Relaxed structures from a DFT study of a neutral Si atom on Al's site in clean AlAs(001)-c(4×4)β

They can include metastable forms and reference structures, such as a clean host or a free molecule. Learned potentials proposed many of the starting structures, and made any amorphous part.

A slab (Al47As62H12Si), relaxed in r2SCAN+rVV10 with the first 28 atoms held:
122
Lattice="11.331 0 0 0 11.331 0 0 0 32.5" pbc="T T F"
H 3.426 0.594 6
H 9.092 0.594 6
H 5.072 2.239 6
H 10.737 2.239 6
H 0.594 3.426 6
H 6.259 3.426 6
H 3.426 6.259 6
H 9.092 6.259 6
H 5.072 7.904 6
H 10.737 7.904 6
H 0.594 9.092 6
H 6.259 9.092 6
As 4.249 1.416 6.994
As 9.915 1.416 6.994
As 1.416 4.249 6.994
As 7.082 4.249 6.994
As 4.249 7.082 6.994
As 9.915 7.082 6.994
As 1.416 9.915 6.994
As 7.082 9.915 6.994
Al 0 0 8.41
Al 5.665 0 8.41
Al 2.833 2.833 8.41
Al 8.498 2.833 8.41
Al 0 5.665 8.41
Al 5.665 5.665 8.41
Al 2.833 8.498 8.41
Al 8.498 8.498 8.41
As 1.425 1.384 9.827
As 7.095 1.381 9.825
As 4.214 4.263 9.826
As 9.885 4.259 9.827
As 1.431 7.046 9.829
As 7.093 7.051 9.826
As 4.216 9.924 9.827
As 9.879 9.929 9.83
Al 5.637 2.803 11.209
Al 11.303 2.803 11.226
Al 5.636 8.469 11.224
Al 11.302 8.469 11.217
Al 2.774 5.604 11.278
Al 8.444 5.611 11.264
Al 2.765 11.265 11.266
Al 8.435 11.273 11.278
As 4.211 1.378 12.626
As 9.878 7.045 12.638
As 9.869 1.387 12.653
As 1.373 4.19 12.692
As 7.032 4.198 12.664
As 4.22 7.037 12.652
As 1.363 9.861 12.678
As 7.021 9.871 12.69
Al 2.795 2.749 14.08
Al 8.467 2.82 14.081
Al 5.651 5.632 14.079
Al 11.276 5.625 14.076
Al 8.458 8.446 14.074
Al 2.802 8.452 14.076
Al 5.578 11.289 14.079
Al 11.282 11.297 14.077
As 1.368 1.371 15.501
As 7.003 1.407 15.499
As 4.242 4.173 15.505
As 9.876 4.209 15.511
As 1.387 7.025 15.462
As 7.042 7.044 15.505
As 4.203 9.867 15.511
As 9.855 9.883 15.467
Si 5.625 2.788 16.885
Al 11.294 2.788 16.943
Al 2.782 5.624 16.918
Al 8.45 5.624 16.92
Al 5.627 8.454 16.943
Al 11.293 8.456 16.877
Al 2.783 11.29 16.92
Al 8.452 11.287 16.917
As 9.867 1.342 18.313
As 4.257 1.44 18.281
As 6.981 4.142 18.286
As 1.395 4.219 18.319
As 4.174 7.034 18.317
As 9.894 7.047 18.305
As 1.348 9.867 18.307
As 7.055 9.89 18.322
Al 8.442 2.724 19.749
Al 5.524 5.561 19.738
Al 11.314 5.641 19.749
Al 2.75 8.455 19.748
Al 8.523 8.505 19.735
Al 2.815 2.845 19.781
Al 5.666 11.325 19.751
Al 11.273 11.263 19.776
As 7.043 7.013 20.946
As 9.921 4.141 21.048
As 4.132 9.966 21.048
As 1.398 1.368 21.064
As 7.04 1.375 21.229
As 1.369 7.046 21.208
As 4.198 4.199 21.289
As 9.884 9.875 21.265
Al 8.464 5.596 22.315
Al 5.604 8.472 22.268
Al 2.751 0.008 22.606
Al 0.003 2.746 22.566
Al 8.542 0.076 22.712
Al 5.552 2.663 22.734
Al 2.653 5.561 22.713
Al 0.085 8.532 22.715
As 9.785 6.924 23.844
As 4.287 7.169 23.825
As 6.925 9.777 23.821
As 7.156 4.285 23.865
As 10.098 1.327 24.123
As 1.401 4.005 24.12
As 1.332 10.081 24.141
As 4.009 1.409 24.156
As 8.998 3.261 25.235
As 10.8 5.089 25.236
As 6.128 6.154 25.21
As 7.928 7.941 25.213
As 3.281 8.981 25.23
As 5.11 10.787 25.23

A slab (Al47As62H12Si), relaxed in r2SCAN+rVV10 with the first 28 atoms held:
122
Lattice="11.331 0 0 0 11.331 0 0 0 32.5" pbc="T T F"
H 3.426 0.594 6
H 9.092 0.594 6
H 5.072 2.239 6
H 10.737 2.239 6
H 0.594 3.426 6
H 6.259 3.426 6
H 3.426 6.259 6
H 9.092 6.259 6
H 5.072 7.904 6
H 10.737 7.904 6
H 0.594 9.092 6
H 6.259 9.092 6
As 4.249 1.416 6.994
As 9.915 1.416 6.994
As 1.416 4.249 6.994
As 7.082 4.249 6.994
As 4.249 7.082 6.994
As 9.915 7.082 6.994
As 1.416 9.915 6.994
As 7.082 9.915 6.994
Al 0 0 8.41
Al 5.665 0 8.41
Al 2.833 2.833 8.41
Al 8.498 2.833 8.41
Al 0 5.665 8.41
Al 5.665 5.665 8.41
Al 2.833 8.498 8.41
Al 8.498 8.498 8.41
As 1.429 1.382 9.819
As 7.1 1.379 9.832
As 4.212 4.267 9.833
As 9.881 4.261 9.823
As 1.432 7.042 9.833
As 7.094 7.048 9.822
As 4.214 9.928 9.82
As 9.875 9.93 9.833
Al 5.645 2.811 11.213
Al 11.305 2.801 11.208
Al 5.635 8.471 11.206
Al 11.296 8.463 11.214
Al 2.772 5.605 11.296
Al 8.438 5.605 11.267
Al 2.772 11.271 11.261
Al 8.438 11.271 11.296
As 4.213 1.38 12.624
As 9.874 7.041 12.638
As 9.901 1.387 12.652
As 1.356 4.174 12.691
As 7.034 4.201 12.677
As 4.221 7.068 12.651
As 1.364 9.863 12.664
As 7.006 9.853 12.689
Al 2.821 2.776 14.078
Al 8.476 2.797 14.077
Al 5.628 5.643 14.075
Al 11.268 5.616 14.077
Al 8.45 8.437 14.075
Al 2.778 8.46 14.077
Al 5.606 11.316 14.076
Al 11.29 11.272 14.079
As 1.412 1.338 15.538
As 7.051 1.371 15.457
As 4.207 4.22 15.464
As 9.88 4.199 15.516
As 1.378 7.028 15.457
As 7.032 7.047 15.511
As 4.17 9.911 15.546
As 9.858 9.872 15.464
Al 5.623 2.784 16.849
Al 11.298 8.458 16.85
Al 2.785 5.622 16.889
Al 8.45 5.623 16.95
Si 2.783 11.288 16.938
Al 8.451 11.289 16.889
Al 11.292 2.79 16.975
Al 5.63 8.453 16.974
As 9.851 1.344 18.313
As 4.181 1.363 18.272
As 1.404 4.227 18.319
As 7.008 4.161 18.313
As 4.178 7.018 18.316
As 9.916 7.069 18.307
As 1.382 9.895 18.279
As 7.061 9.9 18.322
Al 8.438 2.758 19.749
Al 5.565 5.556 19.734
Al 11.317 5.641 19.749
Al 8.524 8.51 19.735
Al 2.781 2.807 19.777
Al 2.789 8.448 19.752
Al 5.627 11.291 19.751
Al 11.268 11.298 19.777
As 7.044 7.033 20.958
As 1.377 1.37 21.099
As 9.938 4.14 21.061
As 4.132 9.945 21.088
As 7.019 1.375 21.197
As 1.371 7.058 21.198
As 4.2 4.18 21.254
As 9.897 9.877 21.254
Al 8.472 5.604 22.304
Al 5.615 8.464 22.301
Al 2.742 0.003 22.625
Al 11.324 2.754 22.594
Al 8.527 0.083 22.69
Al 5.542 2.657 22.719
Al 2.663 5.549 22.69
Al 0.09 8.535 22.719
As 7.153 4.287 23.844
As 9.79 6.924 23.843
As 4.294 7.146 23.836
As 6.931 9.784 23.838
As 10.066 1.334 24.124
As 1.413 4.011 24.126
As 4.003 1.416 24.159
As 1.33 10.073 24.16
As 8.982 3.276 25.235
As 10.801 5.096 25.235
As 6.141 6.138 25.218
As 7.939 7.935 25.217
As 3.286 8.972 25.236
As 5.103 10.792 25.235

A slab (Al47As62H12Si, net moment 0.6 μB), relaxed in r2SCAN+rVV10 with the first 28 atoms held:
122
Lattice="11.331 0 0 0 11.331 0 0 0 32.5" pbc="T T F"
H 3.426 0.594 6
H 9.092 0.594 6
H 5.072 2.239 6
H 10.737 2.239 6
H 0.594 3.426 6
H 6.259 3.426 6
H 3.426 6.259 6
H 9.092 6.259 6
H 5.072 7.904 6
H 10.737 7.904 6
H 0.594 9.092 6
H 6.259 9.092 6
As 4.249 1.416 6.994
As 9.915 1.416 6.994
As 1.416 4.249 6.994
As 7.082 4.249 6.994
As 4.249 7.082 6.994
As 9.915 7.082 6.994
As 1.416 9.915 6.994
As 7.082 9.915 6.994
Al 0 0 8.41
Al 5.665 0 8.41
Al 2.833 2.833 8.41
Al 8.498 2.833 8.41
Al 0 5.665 8.41
Al 5.665 5.665 8.41
Al 2.833 8.498 8.41
Al 8.498 8.498 8.41
As 1.431 1.38 9.82
As 7.093 1.392 9.834
As 4.215 4.264 9.827
As 9.871 4.263 9.829
As 1.441 7.045 9.834
As 7.094 7.046 9.819
As 4.216 9.916 9.83
As 9.879 9.929 9.827
Al 5.618 2.801 11.22
Al 11.3 2.799 11.205
Al 5.656 8.469 11.211
Al 11.308 8.472 11.213
Al 2.769 5.586 11.282
Al 8.441 5.624 11.27
Al 2.771 11.266 11.267
Al 8.44 11.275 11.276
As 4.214 1.371 12.633
As 9.878 1.394 12.631
As 9.886 7.043 12.63
As 1.348 4.19 12.673
As 7.013 4.219 12.707
As 4.239 7.029 12.673
As 1.373 9.856 12.671
As 7.021 9.862 12.67
Al 2.795 2.78 14.047
Al 8.455 8.44 14.044
Al 8.479 2.786 14.097
Si 5.625 5.633 14.058
Al 11.271 5.622 14.079
Al 2.799 8.463 14.098
Al 5.608 11.285 14.079
Al 11.288 11.301 14.065
As 4.246 4.252 15.427
As 1.387 1.38 15.486
As 7.047 1.363 15.455
As 9.876 4.206 15.508
As 1.368 7.041 15.456
As 7.003 6.997 15.461
As 4.201 9.881 15.508
As 9.858 9.864 15.451
Al 5.657 2.791 16.871
Al 11.302 2.782 16.932
Al 8.443 5.593 16.939
Al 2.788 5.653 16.878
Al 5.597 8.447 16.932
Al 11.288 8.465 16.873
Al 2.778 11.297 16.939
Al 8.461 11.285 16.88
As 9.869 1.34 18.302
As 4.214 1.424 18.284
As 1.423 4.212 18.289
As 7.02 4.174 18.324
As 4.177 7.023 18.319
As 9.884 7.06 18.283
As 1.337 9.866 18.307
As 7.057 9.882 18.288
Al 8.456 2.748 19.736
Al 5.554 5.556 19.737
Al 11.321 5.634 19.707
Al 2.75 8.454 19.736
Al 8.521 8.519 19.721
Al 5.632 11.323 19.707
Al 2.809 2.807 19.774
Al 11.274 11.276 19.778
As 7.041 7.04 20.944
As 9.952 4.139 21.045
As 4.138 9.953 21.045
As 1.377 1.376 21.105
As 7.038 1.365 21.185
As 1.365 7.037 21.185
As 4.189 4.19 21.276
As 9.885 9.885 21.267
Al 8.476 5.607 22.269
Al 5.608 8.477 22.267
Al 11.324 2.763 22.599
Al 2.762 11.323 22.6
Al 8.534 0.1 22.693
Al 5.546 2.638 22.693
Al 2.638 5.545 22.693
Al 0.101 8.534 22.692
As 7.142 4.296 23.803
As 9.779 6.939 23.812
As 4.296 7.142 23.801
As 6.939 9.778 23.812
As 10.038 1.374 24.144
As 1.373 10.037 24.146
As 4.044 1.375 24.154
As 1.375 4.043 24.155
As 8.941 3.31 25.239
As 10.763 5.135 25.244
As 6.133 6.135 25.192
As 7.935 7.936 25.201
As 3.311 8.94 25.239
As 5.135 10.763 25.243

A slab (Al47As62H12Si), relaxed in r2SCAN+rVV10 with the first 28 atoms held:
122
Lattice="11.331 0 0 0 11.331 0 0 0 32.5" pbc="T T F"
H 3.426 0.594 6
H 9.092 0.594 6
H 5.072 2.239 6
H 10.737 2.239 6
H 0.594 3.426 6
H 6.259 3.426 6
H 3.426 6.259 6
H 9.092 6.259 6
H 5.072 7.904 6
H 10.737 7.904 6
H 0.594 9.092 6
H 6.259 9.092 6
As 4.249 1.416 6.994
As 9.915 1.416 6.994
As 1.416 4.249 6.994
As 7.082 4.249 6.994
As 4.249 7.082 6.994
As 9.915 7.082 6.994
As 1.416 9.915 6.994
As 7.082 9.915 6.994
Al 0 0 8.41
Al 5.665 0 8.41
Al 2.833 2.833 8.41
Al 8.498 2.833 8.41
Al 0 5.665 8.41
Al 5.665 5.665 8.41
Al 2.833 8.498 8.41
Al 8.498 8.498 8.41
As 1.431 1.38 9.821
As 7.093 1.391 9.834
As 4.215 4.264 9.827
As 9.871 4.262 9.828
As 1.441 7.045 9.834
As 7.094 7.045 9.82
As 4.216 9.916 9.83
As 9.879 9.928 9.827
Al 5.619 2.801 11.22
Al 11.3 2.799 11.205
Al 5.654 8.47 11.211
Al 11.307 8.472 11.214
Al 2.768 5.587 11.282
Al 8.441 5.623 11.271
Al 2.771 11.266 11.267
Al 8.44 11.275 11.276
As 4.213 1.371 12.633
As 9.878 1.393 12.632
As 9.885 7.043 12.63
As 1.348 4.19 12.673
As 7.015 4.218 12.707
As 4.238 7.031 12.673
As 1.372 9.856 12.671
As 7.021 9.861 12.67
Al 2.795 2.78 14.047
Al 8.455 8.439 14.044
Al 8.479 2.785 14.096
Si 5.625 5.633 14.057
Al 11.271 5.622 14.079
Al 2.799 8.464 14.097
Al 5.608 11.285 14.079
Al 11.287 11.301 14.065
As 4.246 4.251 15.427
As 1.386 1.38 15.486
As 7.047 1.363 15.455
As 9.875 4.206 15.508
As 1.369 7.04 15.456
As 7.003 6.996 15.461
As 4.2 9.881 15.508
As 9.858 9.863 15.451
Al 5.656 2.791 16.871
Al 11.301 2.782 16.931
Al 8.443 5.592 16.938
Al 2.787 5.652 16.878
Al 5.597 8.447 16.931
Al 11.288 8.465 16.872
Al 2.778 11.296 16.938
Al 8.461 11.285 16.879
As 9.869 1.339 18.302
As 4.214 1.424 18.284
As 1.422 4.211 18.289
As 7.02 4.173 18.324
As 4.176 7.022 18.319
As 9.884 7.059 18.282
As 1.337 9.866 18.307
As 7.057 9.882 18.287
Al 8.455 2.747 19.735
Al 5.553 5.554 19.736
Al 11.32 5.633 19.706
Al 2.75 8.453 19.735
Al 8.521 8.519 19.72
Al 5.632 11.321 19.706
Al 2.808 2.806 19.774
Al 11.275 11.276 19.778
As 7.04 7.039 20.942
As 9.952 4.137 21.044
As 4.137 9.952 21.045
As 1.377 1.376 21.107
As 7.038 1.364 21.185
As 1.365 7.036 21.185
As 4.188 4.188 21.276
As 9.885 9.885 21.267
Al 8.476 5.607 22.265
Al 5.609 8.476 22.264
Al 11.323 2.763 22.6
Al 2.762 11.322 22.602
Al 8.534 0.101 22.692
Al 5.544 2.635 22.692
Al 2.635 5.543 22.692
Al 0.102 8.534 22.691
As 7.14 4.296 23.799
As 9.777 6.94 23.809
As 4.297 7.14 23.798
As 6.94 9.776 23.81
As 10.035 1.375 24.147
As 1.375 10.034 24.148
As 4.045 1.372 24.157
As 1.373 4.044 24.158
As 8.936 3.313 25.239
As 10.759 5.138 25.243
As 6.132 6.133 25.191
As 7.934 7.934 25.2
As 3.314 8.935 25.239
As 5.138 10.758 25.243

A slab (Al47As62H12Si, net moment 0.6 μB), relaxed in r2SCAN+rVV10 with the first 28 atoms held:
122
Lattice="11.331 0 0 0 11.331 0 0 0 32.5" pbc="T T F"
H 3.426 0.594 6
H 9.092 0.594 6
H 5.072 2.239 6
H 10.737 2.239 6
H 0.594 3.426 6
H 6.259 3.426 6
H 3.426 6.259 6
H 9.092 6.259 6
H 5.072 7.904 6
H 10.737 7.904 6
H 0.594 9.092 6
H 6.259 9.092 6
As 4.249 1.416 6.994
As 9.915 1.416 6.994
As 1.416 4.249 6.994
As 7.082 4.249 6.994
As 4.249 7.082 6.994
As 9.915 7.082 6.994
As 1.416 9.915 6.994
As 7.082 9.915 6.994
Al 0 0 8.41
Al 5.665 0 8.41
Al 2.833 2.833 8.41
Al 8.498 2.833 8.41
Al 0 5.665 8.41
Al 5.665 5.665 8.41
Al 2.833 8.498 8.41
Al 8.498 8.498 8.41
As 1.417 1.384 9.831
As 7.097 1.382 9.825
As 4.224 4.26 9.836
As 9.879 4.261 9.82
As 1.43 7.046 9.826
As 7.096 7.037 9.828
As 4.213 9.93 9.82
As 9.878 9.94 9.835
Al 5.635 2.783 11.22
Al 11.302 2.824 11.213
Al 5.632 8.467 11.203
Al 11.306 8.474 11.213
Al 2.776 5.608 11.276
Al 8.458 5.608 11.271
Al 2.768 11.269 11.267
Al 8.417 11.268 11.283
As 4.205 1.379 12.633
As 4.227 7.046 12.63
As 9.877 7.053 12.63
As 9.859 1.408 12.675
As 1.363 4.19 12.672
As 7.054 4.179 12.707
As 7.02 9.846 12.671
As 1.359 9.87 12.671
Al 11.271 5.623 14.048
Al 5.611 11.289 14.049
Al 2.792 2.778 14.077
Si 8.466 2.795 14.063
Al 5.616 5.645 14.095
Al 8.456 8.442 14.076
Al 2.808 8.457 14.068
Al 11.293 11.293 14.097
As 7.083 1.41 15.424
As 1.369 7.028 15.448
As 1.384 1.367 15.494
As 4.198 4.216 15.459
As 9.83 4.172 15.469
As 7.038 7.044 15.5
As 4.214 9.885 15.5
As 9.871 9.864 15.46
Al 5.627 2.82 16.873
Al 11.29 2.755 16.93
Al 2.777 5.624 16.881
Al 8.417 5.62 16.941
Al 5.623 8.46 16.936
Al 11.301 8.452 16.874
Al 2.789 11.285 16.941
Al 8.489 11.295 16.879
As 9.866 1.343 18.321
As 4.233 1.405 18.285
As 1.385 4.213 18.289
As 7.019 4.175 18.325
As 4.174 7.025 18.301
As 9.903 7.04 18.284
As 1.343 9.859 18.308
As 7.056 9.92 18.288
Al 8.447 2.756 19.748
Al 5.547 5.565 19.728
Al 11.316 5.629 19.732
Al 2.758 8.445 19.735
Al 8.525 8.523 19.7
Al 5.635 11.327 19.732
Al 2.804 2.804 19.753
Al 11.282 11.268 19.781
As 7.041 7.049 20.93
As 1.383 1.376 21.099
As 9.943 4.138 21.063
As 4.138 9.946 21.051
As 7.038 1.372 21.203
As 1.371 7.036 21.193
As 4.182 4.19 21.26
As 9.885 9.879 21.261
Al 8.467 5.617 22.271
Al 5.612 8.475 22.27
Al 11.328 2.757 22.601
Al 2.761 11.323 22.6
Al 8.538 0.095 22.695
Al 5.536 2.649 22.695
Al 2.642 5.541 22.694
Al 0.099 8.533 22.693
As 7.133 4.304 23.806
As 9.777 6.94 23.815
As 4.3 7.14 23.804
As 6.94 9.779 23.816
As 10.044 1.365 24.146
As 1.369 10.04 24.145
As 4.036 1.38 24.154
As 1.38 4.037 24.155
As 8.942 3.307 25.23
As 10.764 5.129 25.24
As 6.133 6.139 25.202
As 7.936 7.938 25.207
As 3.309 8.943 25.235
As 5.131 10.768 25.241

A slab (Al47As62H12Si), relaxed in r2SCAN+rVV10 with the first 28 atoms held:
122
Lattice="11.331 0 0 0 11.331 0 0 0 32.5" pbc="T T F"
H 3.426 0.594 6
H 9.092 0.594 6
H 5.072 2.239 6
H 10.737 2.239 6
H 0.594 3.426 6
H 6.259 3.426 6
H 3.426 6.259 6
H 9.092 6.259 6
H 5.072 7.904 6
H 10.737 7.904 6
H 0.594 9.092 6
H 6.259 9.092 6
As 4.249 1.416 6.994
As 9.915 1.416 6.994
As 1.416 4.249 6.994
As 7.082 4.249 6.994
As 4.249 7.082 6.994
As 9.915 7.082 6.994
As 1.416 9.915 6.994
As 7.082 9.915 6.994
Al 0 0 8.41
Al 5.665 0 8.41
Al 2.833 2.833 8.41
Al 8.498 2.833 8.41
Al 0 5.665 8.41
Al 5.665 5.665 8.41
Al 2.833 8.498 8.41
Al 8.498 8.498 8.41
As 1.418 1.384 9.83
As 7.097 1.382 9.826
As 4.224 4.26 9.835
As 9.879 4.261 9.82
As 1.43 7.046 9.826
As 7.096 7.038 9.828
As 4.213 9.93 9.82
As 9.878 9.939 9.835
Al 5.635 2.785 11.22
Al 11.303 2.822 11.213
Al 5.633 8.467 11.203
Al 11.306 8.474 11.214
Al 2.776 5.608 11.276
Al 8.457 5.608 11.271
Al 2.768 11.269 11.267
Al 8.419 11.268 11.283
As 4.206 1.379 12.633
As 4.227 7.047 12.63
As 9.876 7.053 12.631
As 9.861 1.406 12.674
As 1.363 4.19 12.673
As 7.051 4.182 12.707
As 7.021 9.847 12.671
As 1.36 9.869 12.671
Al 11.27 5.622 14.049
Al 5.612 11.29 14.05
Al 2.791 2.778 14.078
Si 8.466 2.796 14.061
Al 5.616 5.645 14.094
Al 8.456 8.442 14.076
Al 2.808 8.457 14.068
Al 11.294 11.292 14.096
As 7.084 1.411 15.424
As 1.369 7.028 15.449
As 1.384 1.367 15.494
As 4.199 4.216 15.459
As 9.829 4.171 15.471
As 7.038 7.044 15.5
As 4.215 9.885 15.5
As 9.872 9.864 15.46
Al 5.627 2.82 16.872
Al 11.289 2.755 16.93
Al 2.777 5.624 16.881
Al 8.417 5.62 16.941
Al 5.624 8.46 16.935
Al 11.301 8.453 16.874
Al 2.79 11.285 16.94
Al 8.49 11.296 16.879
As 9.867 1.343 18.322
As 4.233 1.406 18.285
As 1.385 4.213 18.29
As 7.019 4.175 18.325
As 4.174 7.025 18.301
As 9.904 7.04 18.284
As 1.344 9.86 18.308
As 7.057 9.92 18.288
Al 8.447 2.756 19.747
Al 5.546 5.565 19.727
Al 11.316 5.629 19.73
Al 2.758 8.445 19.734
Al 8.526 8.524 19.699
Al 5.636 11.327 19.73
Al 2.804 2.803 19.754
Al 11.283 11.269 19.782
As 7.042 7.049 20.928
As 1.383 1.376 21.102
As 9.943 4.138 21.062
As 4.138 9.947 21.051
As 7.038 1.372 21.202
As 1.371 7.036 21.192
As 4.182 4.19 21.261
As 9.886 9.88 21.262
Al 8.467 5.618 22.268
Al 5.613 8.474 22.267
Al 11.327 2.758 22.603
Al 2.763 11.322 22.602
Al 8.539 0.098 22.695
Al 5.536 2.646 22.694
Al 2.64 5.54 22.694
Al 0.102 8.534 22.693
As 7.133 4.306 23.803
As 9.776 6.942 23.813
As 4.302 7.138 23.801
As 6.942 9.777 23.813
As 10.041 1.369 24.15
As 1.372 10.037 24.148
As 4.04 1.377 24.157
As 1.377 4.041 24.158
As 8.937 3.311 25.231
As 10.76 5.134 25.24
As 6.133 6.138 25.201
As 7.937 7.939 25.206
As 3.314 8.938 25.235
As 5.136 10.763 25.242

A slab (Al47As62H12Si, net moment 0.6 μB), relaxed in r2SCAN+rVV10 with the first 28 atoms held:
122
Lattice="11.331 0 0 0 11.331 0 0 0 32.5" pbc="T T F"
H 3.426 0.594 6
H 9.092 0.594 6
H 5.072 2.239 6
H 10.737 2.239 6
H 0.594 3.426 6
H 6.259 3.426 6
H 3.426 6.259 6
H 9.092 6.259 6
H 5.072 7.904 6
H 10.737 7.904 6
H 0.594 9.092 6
H 6.259 9.092 6
As 4.249 1.416 6.994
As 9.915 1.416 6.994
As 1.416 4.249 6.994
As 7.082 4.249 6.994
As 4.249 7.082 6.994
As 9.915 7.082 6.994
As 1.416 9.915 6.994
As 7.082 9.915 6.994
Al 0 0 8.41
Al 5.665 0 8.41
Al 2.833 2.833 8.41
Al 8.498 2.833 8.41
Al 0 5.665 8.41
Al 5.665 5.665 8.41
Al 2.833 8.498 8.41
Al 8.498 8.498 8.41
As 1.432 1.382 9.82
As 7.083 1.384 9.835
As 4.213 4.261 9.826
As 9.89 4.259 9.83
As 1.43 7.037 9.834
As 7.096 7.046 9.819
As 4.212 9.941 9.829
As 9.878 9.929 9.827
Al 5.638 2.822 11.222
Al 11.301 2.783 11.211
Al 5.64 8.473 11.202
Al 11.298 8.465 11.214
Al 2.791 5.609 11.281
Al 8.441 5.607 11.265
Al 2.752 11.268 11.274
Al 8.432 11.269 11.275
As 9.876 1.388 12.632
As 9.882 7.036 12.63
As 4.22 7.062 12.63
As 4.187 1.398 12.675
As 1.379 4.171 12.708
As 7.038 4.198 12.671
As 1.365 9.853 12.672
As 7.014 9.861 12.669
Al 5.619 5.634 14.045
Al 11.287 11.301 14.045
Si 2.787 2.78 14.06
Al 8.47 2.793 14.079
Al 11.264 5.63 14.098
Al 8.454 8.44 14.064
Al 2.807 8.456 14.079
Al 5.614 11.277 14.099
As 4.165 4.17 15.425
As 1.415 1.408 15.457
As 7.05 1.366 15.456
As 9.861 4.214 15.507
As 1.372 7.044 15.456
As 7.031 7.026 15.491
As 4.208 9.865 15.508
As 9.874 9.881 15.451
Al 5.618 2.753 16.871
Al 11.299 2.82 16.93
Al 2.749 5.613 16.878
Al 8.442 5.63 16.942
Al 5.635 8.445 16.936
Al 11.289 8.465 16.873
Al 2.816 11.295 16.937
Al 8.461 11.285 16.88
As 9.883 1.342 18.284
As 4.216 1.405 18.32
As 1.403 4.213 18.325
As 7 4.175 18.288
As 4.177 7.002 18.283
As 9.9 7.062 18.301
As 1.34 9.881 18.289
As 7.059 9.897 18.307
Al 8.446 2.755 19.708
Al 5.549 5.55 19.722
Al 11.311 5.64 19.736
Al 2.756 8.444 19.708
Al 8.523 8.521 19.726
Al 5.638 11.313 19.736
Al 2.804 2.802 19.79
Al 11.277 11.278 19.774
As 7.036 7.034 20.935
As 9.932 4.133 21.046
As 4.133 9.933 21.045
As 1.372 1.371 21.113
As 7.047 1.374 21.186
As 1.375 7.046 21.186
As 4.192 4.192 21.276
As 9.889 9.889 21.267
Al 8.463 5.605 22.271
Al 5.606 8.464 22.268
Al 11.312 2.759 22.598
Al 2.759 11.311 22.6
Al 8.538 0.104 22.694
Al 5.551 2.643 22.693
Al 2.643 5.549 22.693
Al 0.104 8.538 22.694
As 7.138 4.298 23.817
As 9.777 6.939 23.804
As 4.299 7.139 23.813
As 6.939 9.777 23.804
As 4.046 1.37 24.143
As 1.37 4.045 24.143
As 10.04 1.37 24.154
As 1.37 10.039 24.155
As 8.945 3.312 25.242
As 10.765 5.139 25.239
As 6.138 6.141 25.205
As 7.941 7.942 25.199
As 3.313 8.943 25.242
As 5.139 10.763 25.238

A slab (Al47As62H12Si), relaxed in r2SCAN+rVV10 with the first 28 atoms held:
122
Lattice="11.331 0 0 0 11.331 0 0 0 32.5" pbc="T T F"
H 3.426 0.594 6
H 9.092 0.594 6
H 5.072 2.239 6
H 10.737 2.239 6
H 0.594 3.426 6
H 6.259 3.426 6
H 3.426 6.259 6
H 9.092 6.259 6
H 5.072 7.904 6
H 10.737 7.904 6
H 0.594 9.092 6
H 6.259 9.092 6
As 4.249 1.416 6.994
As 9.915 1.416 6.994
As 1.416 4.249 6.994
As 7.082 4.249 6.994
As 4.249 7.082 6.994
As 9.915 7.082 6.994
As 1.416 9.915 6.994
As 7.082 9.915 6.994
Al 0 0 8.41
Al 5.665 0 8.41
Al 2.833 2.833 8.41
Al 8.498 2.833 8.41
Al 0 5.665 8.41
Al 5.665 5.665 8.41
Al 2.833 8.498 8.41
Al 8.498 8.498 8.41
As 1.432 1.382 9.821
As 7.084 1.383 9.835
As 4.213 4.261 9.827
As 9.89 4.26 9.829
As 1.43 7.038 9.833
As 7.096 7.046 9.819
As 4.212 9.94 9.829
As 9.878 9.929 9.827
Al 5.638 2.821 11.222
Al 11.301 2.786 11.211
Al 5.64 8.473 11.202
Al 11.298 8.466 11.214
Al 2.79 5.609 11.281
Al 8.441 5.607 11.265
Al 2.754 11.268 11.274
Al 8.432 11.269 11.276
As 9.877 1.389 12.632
As 9.881 7.038 12.63
As 4.22 7.061 12.63
As 4.191 1.395 12.674
As 1.375 4.175 12.708
As 7.037 4.198 12.671
As 1.365 9.854 12.672
As 7.015 9.86 12.669
Al 5.618 5.633 14.046
Al 11.288 11.302 14.045
Si 2.787 2.779 14.056
Al 8.47 2.793 14.078
Al 11.263 5.631 14.095
Al 8.454 8.44 14.063
Al 2.807 8.456 14.078
Al 5.616 11.276 14.096
As 4.163 4.169 15.425
As 1.415 1.409 15.458
As 7.049 1.366 15.455
As 9.861 4.214 15.507
As 1.372 7.044 15.455
As 7.031 7.026 15.491
As 4.209 9.866 15.508
As 9.874 9.881 15.45
Al 5.617 2.753 16.869
Al 11.299 2.82 16.929
Al 2.749 5.612 16.876
Al 8.442 5.63 16.941
Al 5.634 8.445 16.934
Al 11.29 8.466 16.871
Al 2.816 11.295 16.935
Al 8.461 11.285 16.879
As 9.884 1.343 18.284
As 4.215 1.405 18.32
As 1.403 4.212 18.325
As 7 4.174 18.287
As 4.176 7.002 18.282
As 9.9 7.062 18.3
As 1.341 9.882 18.288
As 7.06 9.898 18.306
Al 8.446 2.755 19.705
Al 5.547 5.549 19.719
Al 11.311 5.64 19.734
Al 2.757 8.444 19.705
Al 8.525 8.523 19.723
Al 5.638 11.313 19.734
Al 2.803 2.801 19.789
Al 11.278 11.28 19.773
As 7.036 7.034 20.929
As 9.932 4.134 21.044
As 4.133 9.933 21.044
As 1.372 1.371 21.117
As 7.047 1.375 21.185
As 1.375 7.047 21.185
As 4.191 4.191 21.276
As 9.89 9.891 21.267
Al 8.462 5.607 22.265
Al 5.608 8.463 22.263
Al 11.31 2.762 22.599
Al 2.761 11.31 22.601
Al 8.54 0.107 22.692
Al 5.548 2.64 22.691
Al 2.639 5.547 22.691
Al 0.108 8.54 22.691
As 7.136 4.3 23.809
As 9.775 6.942 23.798
As 4.301 7.136 23.807
As 6.942 9.775 23.798
As 4.051 1.364 24.147
As 1.364 4.05 24.147
As 10.034 1.377 24.157
As 1.377 10.033 24.158
As 8.937 3.319 25.244
As 10.758 5.146 25.239
As 6.138 6.139 25.203
As 7.941 7.941 25.196
As 3.32 8.936 25.243
As 5.146 10.757 25.238
